First-principles data

r²SCAN run on PtCo3Si2 (No. 26) finished: density of states within about 0.4 eV of the Fermi level = 0.510 states/eV per atom, spin polarisation near the Fermi level = -32.78 %, largest spin moment on one atom = 1.178 μB
optB88-vdW run on MoSi2C3 (No. 186), neutral Cu interstitial (Cu(i)), calculated in a cell of 48 atoms finished: density of states within about 0.4 eV of the Fermi level = 0.341 states/eV per atom
HSE06 run on YbNi4P2 (No. 136), neutral antisite Ni on the P sublattice (Ni(P)), calculated in a cell of 28 atoms finished: density of states within about 0.4 eV of the Fermi level = 0.524 states/eV per atom
r²SCAN run on NbPtSi (No. 62) finished: density of states within about 0.4 eV of the Fermi level = 0.525 states/eV per atom
r2SCAN-L run on Cr2Ir (No. 227), neutral Cr vacancy (V(Cr)), calculated in a cell of 24 atoms finished: density of states within about 0.4 eV of the Fermi level = 0.855 states/eV per atom
r2SCAN+rVV10 run on HgInCl (No. 139), substitutional Zn on the Hg site (Zn(Hg)), 25% Zn doping (remark: doubtful: the k-mesh, or the interpolation on it, may be too coarse) finished: density of states within about 0.4 eV of the Fermi level = 0.094 states/eV per atom
HSE06 run on Y2RhAl8 (No. 123), substitutional Zn on the Al site (Zn(Al)) (site 3 of 3), 12.5% Zn doping finished: density of states within about 0.4 eV of the Fermi level = 0.244 states/eV per atom
PBEsol+SOC run on MgCo2AsP (No. 42) finished: density of states within about 0.4 eV of the Fermi level = 0.625 states/eV per atom, energy of mixing from MgCo2P2 and MgCo2As2 in the I4/mmm structure = 9.429 meV/atom
GGA-PBEsol run on YCoC (No. 131), substitutional N on the C site (N(C)), 1/8 substitution finished: density of states within about 0.4 eV of the Fermi level = 0.705 states/eV per atom, largest spin moment on one atom = 0.000 μB
HSE06 run on Mn3PtN (No. 115) finished: density of states within about 0.4 eV of the Fermi level = 0.224 states/eV per atom, largest spin moment on one atom = 3.748 μB
SOGGA run on TaWMoP3 (No. 187) finished: density of states within about 0.4 eV of the Fermi level = 0.427 states/eV per atom
r²SCAN run on SrPtCuAs2 (P4/nmm), neutral As interstitial, 30-atom cell finished: density of states within about 0.4 eV of the Fermi level = 0.275 states/eV per atom
GGA-PBEsol run on Pt2PdGe (No. 69), substitutional Sn on the Ge site (Sn(Ge)), 1/8 substitution finished: density of states within about 0.4 eV of the Fermi level = 0.337 states/eV per atom
BEEF-vdW run on Mg3Y3PdCuAl (P3), neutral Pd-on-Mg antisite, 27-atom cell finished: density of states within about 0.4 eV of the Fermi level = 0.755 states/eV per atom
vdW-DF2 run on Ti3VSi2Ge2 (No. 47) finished: density of states within about 0.4 eV of the Fermi level = 0.661 states/eV per atom
GGA-PBEsol run on L12 Pt3Sn (No. 221), substitutional Ag on the Pt site (Ag(Pt)), 1/24 substitution finished: density of states within about 0.4 eV of the Fermi level = 0.291 states/eV per atom
LDA run on infinite-layer CaCuO2, substitutional Ag on the Ca site (Ag(Ca)), 1/8 substitution finished: density of states within about 0.4 eV of the Fermi level = 0.380 states/eV per atom
r²SCAN run on Cd3SnS4 (P4/mmm), Sb substituting for S (next to 5 Cd and 1 Sn), 1 in 16 finished: density of states within about 0.4 eV of the Fermi level = 0.122 states/eV per atom
rVV10 run on Y2SbTe (No. 123) (remark: doubtful) finished: density of states within about 0.4 eV of the Fermi level = 0.383 states/eV per atom
GGA-PBEsol run on Hf2TiCN2 (P-3m1), Sn substituting for Hf, 1 in 8 finished: density of states within about 0.4 eV of the Fermi level = 0.333 states/eV per atom
HSE06 run on Cu (Fm-3m) finished: density of states within about 0.4 eV of the Fermi level = 0.230 states/eV per atom
HSE06 run on GdNi4Si (No. 65) finished: density of states within about 0.4 eV of the Fermi level = 0.389 states/eV per atom, spin polarisation near the Fermi level = 5.97 %, largest spin moment on one atom = 7.139 μB
HSE06 run on Mg6InSn (No. 123), substitutional Pb on the In site (Pb(In)), 1/8 substitution (remark: doubtful) finished: density of states within about 0.4 eV of the Fermi level = 0.391 states/eV per atom
OFR2 run on ZrS (P4/nmm) finished: density of states within about 0.4 eV of the Fermi level = 0.592 states/eV per atom
GGA-PBEsol run on D022 tantalum trialuminide, substitutional Sc on the Ta site (Sc(Ta)), 1/9 substitution finished: density of states within about 0.4 eV of the Fermi level = 0.229 states/eV per atom
GGA-PBEsol run on TiAl3-type Pd3In (No. 139), substitutional Au on the In site (Au(In)), 1/8 substitution finished: density of states within about 0.4 eV of the Fermi level = 0.743 states/eV per atom
EV93 run on Co13Ga3 (No. 38), substitutional Si on the Ga site (Si(Ga)) (next to 11 Co and 1 Ga), 1/6 substitution finished: density of states within about 0.4 eV of the Fermi level = 1.020 states/eV per atom, spin polarisation near the Fermi level = -63.31 %, net spin moment of the cell = 35.95 μB, largest spin moment on one atom = 1.743 μB
r²SCAN run on La2Cu2O5 (No. 55), substitutional Au on the Cu site (Au(Cu)), 1/8 substitution finished: density of states within about 0.4 eV of the Fermi level = 0.233 states/eV per atom
GGA-PBEsol run on SrAuP (No. 71), substitutional Sb on the P site (Sb(P)), 1/8 substitution (remark: doubtful) finished: density of states within about 0.4 eV of the Fermi level = 0.147 states/eV per atom
GGA-PBEsol run on Ti2VAu (P42/mmc), neutral V-on-Ti antisite, 32-atom cell finished: density of states within about 0.4 eV of the Fermi level = 1.042 states/eV per atom
GGA-PBEsol run on CoPdZnO4 (No. 74) finished: density of states within about 0.4 eV of the Fermi level = 0.387 states/eV per atom
LDA run on Mg4La5Al (No. 123), neutral antisite Mg on the Al sublattice (Mg(Al)), calculated in a cell of 40 atoms finished: density of states within about 0.4 eV of the Fermi level = 1.018 states/eV per atom